Simulation summary

Co2Fe3Mn (Cmmm, no. 65)
functional: DFT-PBEsol
remark: doubtful
crystallographic density D_x: 9.119 g/cc
average nearest-neighbour interatomic distance: 2.425 Å
lattice parameter a: 3.444 Å
unit-cell edge length b: 10.34 Å
lattice constant c: 3.479 Å
mean bond length between the Mn site and its 12 nearest neighbours: 2.441 Å

Ni3S (Cmcm, no. 63)
functional: DFT-PBEsol
crystallographic density D_x: 7.686 g/cc
average nearest-neighbour interatomic distance: 2.140 Å
lattice parameter a: 6.687 Å
unit-cell edge length b: 5.006 Å
lattice constant c: 5.373 Å
mean bond length between the Ni site and its 2 nearest neighbours: 2.150 Å

IKMgTe (P3m1, no. 156)
functional: DFT (r2SCAN)
crystallographic density D_x: 3.455 g/cc
average nearest-neighbour interatomic distance: 2.937 Å
lattice parameter a: 4.610 Å
lattice constant c: 8.302 Å
mean bond length between the K site and its 6 nearest neighbours: 3.509 Å

Au4Sn (I4/m, no. 87)
functional: DFT (r2SCAN)
crystallographic density D_x: 16.18 g/cc
average nearest-neighbour interatomic distance: 2.942 Å
lattice parameter a: 6.672 Å
lattice constant c: 4.181 Å
average nearest-neighbor distance around Au (CN = 12): 2.974 Å

Tl2SrPb2Se4 (C2/m)
functional: DFT (r2SCAN)
crystallographic density D_x: 6.901 g/cc
average nearest-neighbour interatomic distance: 2.921 Å
lattice parameter a: 17.64 Å
unit-cell edge length b: 4.241 Å
lattice constant c: 8.610 Å
∠(a, c) of the conventional cell: 113.6 deg

AsOF (P21)
functional: rVV10
crystallographic density D_x: 3.675 g/cc
average nearest-neighbour interatomic distance: 1.823 Å
lattice parameter a: 4.000 Å
unit-cell edge length b: 4.503 Å
lattice constant c: 5.542 Å
∠(a, c) of the conventional cell: 95.64 deg

Ag4Al4O3S5 (P1, no. 1)
functional: hybrid DFT (HSE06)
crystallographic density D_x: 4.220 g/cc
average nearest-neighbour interatomic distance: 2.099 Å
lattice parameter a: 5.770 Å
unit-cell edge length b: 6.605 Å
lattice constant c: 7.724 Å
average nearest-neighbor distance around O (CN = 2): 1.745 Å

PdSi3Ti4 (P4/mmm, no. 123)
functional: DFT (r2SCAN)
crystallographic density D_x: 5.462 g/cc
average nearest-neighbour interatomic distance: 2.690 Å
lattice parameter a: 5.408 Å
lattice constant c: 3.973 Å
mean bond length between the Pd site and its 12 nearest neighbours: 2.749 Å

NiCuIn4 (I422)
functional: DFT (r2SCAN)
crystallographic density D_x: 8.544 g/cc
average nearest-neighbour interatomic distance: 2.734 Å
lattice parameter a: 6.519 Å
lattice constant c: 5.319 Å
mean bond length between the Ni site and its 10 nearest neighbours: 2.749 Å

AuSr (R-3m, no. 166)
functional: DFT (r2SCAN)
crystallographic density D_x: 6.527 g/cc
average nearest-neighbour interatomic distance: 3.011 Å
lattice parameter a: 4.735 Å
lattice constant c: 22.37 Å
mean bond length between the Au site and its 3 nearest neighbours: 2.735 Å

Ir2RhSc (P4/mmm, no. 123)
functional: DFT (r2SCAN)
crystallographic density D_x: 14.78 g/cc
average nearest-neighbour interatomic distance: 2.748 Å
lattice parameter a: 3.886 Å
lattice constant c: 3.962 Å
mean bond length between the Ir site and its 12 nearest neighbours: 2.766 Å

molybdenum diselenide (R-3m, no. 166)
functional: r2SCAN+rVV10
crystallographic density D_x: 6.944 g/cc
average nearest-neighbour interatomic distance: 2.545 Å
lattice parameter a: 3.288 Å
lattice constant c: 19.45 Å
mean bond length between the Mo site and its 6 nearest neighbours: 2.545 Å
expt.: MoSe2 (2H, P63/mmc): density = 6.9 g/cm³

As2SSe2 (R-3m, no. 166)
functional: HSE06+D3
crystallographic density D_x: 5.157 g/cc
average nearest-neighbour interatomic distance: 2.602 Å
lattice parameter a: 3.689 Å
lattice constant c: 27.85 Å
mean bond length between the As site and its 6 nearest neighbours: 2.631 Å

As6GaIn3Sb2 (P3m1, no. 156)
functional: DFT (r2SCAN)
crystallographic density D_x: 5.338 g/cc
average nearest-neighbour interatomic distance: 2.626 Å
lattice parameter a: 4.576 Å
lattice constant c: 19.00 Å
mean bond length between the Sb site and its 4 nearest neighbours: 2.652 Å

BiRhZr (F-43m, no. 216), +1% biaxial strain in the (001) plane
functional: DFT (r2SCAN)
crystallographic density D_x: 10.07 g/cc
average nearest-neighbour interatomic distance: 2.785 Å
shortest Rh–neighbor distance in the first coordination shell: 2.785 Å
largest Rh–ligand distance in the first coordination shell: 2.785 Å
out-of-plane strain ε_⊥ for the (001) orientation: -0.858 %

InGa2Al3N6 (P3m1)
functional: DFT (r2SCAN)
crystallographic density D_x: 5.026 g/cc
average nearest-neighbour interatomic distance: 1.922 Å
lattice parameter a: 3.195 Å
lattice constant c: 15.66 Å
mean bond length between the N site and its 4 nearest neighbours: 1.960 Å

AlAs3Ga2InSb (Cm, no. 8)
functional: DFT (r2SCAN)
crystallographic density D_x: 5.089 g/cc
average nearest-neighbour interatomic distance: 2.506 Å
lattice parameter a: 8.331 Å
unit-cell edge length b: 8.345 Å
lattice constant c: 7.198 Å
∠(a, c) of the conventional cell: 125.0 deg

NiTa (P4/mmm, no. 123)
functional: DFT (r2SCAN)
crystallographic density D_x: 14.19 g/cc
average nearest-neighbour interatomic distance: 2.693 Å
lattice parameter a: 2.737 Å
lattice constant c: 3.744 Å
mean bond length between the Ni site and its 12 nearest neighbours: 2.708 Å

F6RbScSn (P1, no. 1)
functional: DFT-PBEsol
crystallographic density D_x: 3.817 g/cc
average nearest-neighbour interatomic distance: 2.106 Å
unit-cell edge length b: 5.899 Å
lattice constant c: 5.912 Å
mean bond length between the Sc site and its 6 nearest neighbours: 2.025 Å

GaInK2O4 (P2/m, no. 10)
functional: DFT (r2SCAN)
crystallographic density D_x: 5.100 g/cc
average nearest-neighbour interatomic distance: 2.229 Å
lattice parameter a: 5.506 Å
unit-cell edge length b: 3.189 Å
lattice constant c: 6.327 Å
∠(a, c) of the conventional cell: 106.7 deg

In2OTe2 (I41md)
functional: hybrid DFT (HSE06)
crystallographic density D_x: 4.177 g/cc
average nearest-neighbour interatomic distance: 2.331 Å
lattice parameter a: 7.608 Å
lattice constant c: 13.76 Å
average nearest-neighbor distance around O (CN = 2): 1.994 Å

Ti3GaB4 (Pmmm)
functional: DFT (r2SCAN)
crystallographic density D_x: 5.239 g/cc
average nearest-neighbour interatomic distance: 2.039 Å
lattice parameter a: 3.029 Å
unit-cell edge length b: 3.301 Å
lattice constant c: 8.134 Å
mean bond length between the Ga site and its 2 nearest neighbours: 2.315 Å

As3I4PTe4 (P3m1, no. 156)
functional: r2SCAN+D3(BJ)
crystallographic density D_x: 5.614 g/cc
average nearest-neighbour interatomic distance: 2.803 Å
lattice parameter a: 8.034 Å
lattice constant c: 6.740 Å
average nearest-neighbor distance around As (CN = 6): 2.912 Å
average nearest-neighbor distance around P (CN = 6): 2.872 Å

BaLaN4 (C2, no. 5)
functional: DFT (r2SCAN)
crystallographic density D_x: 5.633 g/cc
average nearest-neighbour interatomic distance: 1.673 Å
lattice parameter a: 6.883 Å
unit-cell edge length b: 4.210 Å
lattice constant c: 6.960 Å
∠(a, c) of the conventional cell: 103.7 deg